DFT results

The (100) surface of Mn3GaC (Pm-3m) was studied in RPBE, where its ΔE_N (RPBE) equals -0.42 eV.

Within RPBE, the (10-10) surface of Y2InS (P63/mmc) is found to have a ΔE_N (RPBE) of -1.03 eV.

Within RPBE, the (101) surface of La3Pt2Cu intermetallic (Pnma) is found to have a ΔE_N (RPBE) of -1.87 eV.

The (113) surface of Sc2IrGa8 intermetallic (P4/mmm) was studied in RPBE, where its ΔE_N (RPBE) equals -0.17 eV.

Within RPBE, the (010) surface of Rb2MnAs2 (Ibam) (remark: relaxed again to a volume 9% larger than its try's) is found to have a ΔE_N (RPBE) of 0.89 eV.

B20 CoSi (P213) was studied in RPBE, where its ΔE_N (RPBE) equals 0.39 eV.

Within RPBE, the (0001) hexagonal MnNiGa surface is found to have a ΔE_N (RPBE) of -0.21 eV.

The (102) surface of lead lanthanum oxide PbLaO (P4/nmm) was studied in RPBE, where its ΔE_N (RPBE) equals 0.28 eV.

Within RPBE, the (201) surface of tantalum boride Ta3B2 (P4/mbm) is found to have a ΔE_N (RPBE) of -1.52 eV.

the (010) Dy5SiS5 surface (C2/m) was studied in RPBE, where its ΔE_N (RPBE) equals -0.14 eV.

the (010) CrB-type calcium monosilicide surface was studied in RPBE, where its ΔE_N (RPBE) equals -0.43 eV.

Within RPBE, the (10-12) Sc3P2Se surface (P-3m1) is found to have a ΔE_N (RPBE) of 0.29 eV.

Hf3BN2 (Immm) was studied in RPBE, where its ΔE_N (RPBE) equals -0.92 eV.

Within RPBE, Na5Hg2 intermetallic (Ibam) (remark: relaxed again to a volume 14% larger than its try's) is found to have a ΔE_N (RPBE) of 1.87 eV.

Within RPBE, the (001) surface of BaCe2O4 (Pnma) is found to have a ΔE_N (RPBE) of 1.30 eV.

Within RPBE, the (112) surface of La2ZnSnBi3 intermetallic (P-4m2) is found to have a ΔE_N (RPBE) of -0.20 eV.

Within RPBE, the (10-14) Hf2CN surface (R-3m) is found to have a ΔE_N (RPBE) of 0.30 eV.

The (113) surface of Sc2NiGa8 intermetallic (P4/mmm) was studied in RPBE, where its ΔE_N (RPBE) equals -0.02 eV.

Within RPBE, the (110) cobalt arsenide sulfide surface (Pmn2_1) is found to have a ΔE_N (RPBE) of 2.13 eV.

The (11-20) surface of HfFe3Co8Ga4 intermetallic (R-3m) was studied in RPBE, where its ΔE_N (RPBE) equals -1.00 eV.

Within RPBE, the (001) surface of Sm2CoGa8 intermetallic (P4/mmm) is found to have a ΔE_N (RPBE) of 0.19 eV.

Ta8Ru (I4/mmm) was studied in RPBE (remark: −2.78 eV on another face), where its ΔE_N (RPBE) equals -2.20 eV.

The (10-10) surface of Sc3Bi2Se (P63/mmc) was studied in RPBE, where its ΔE_N (RPBE) equals -0.34 eV.

The (10-4) surface of Ca6Zn2O (P21/c) was studied in RPBE, where its ΔE_N (RPBE) equals -1.31 eV.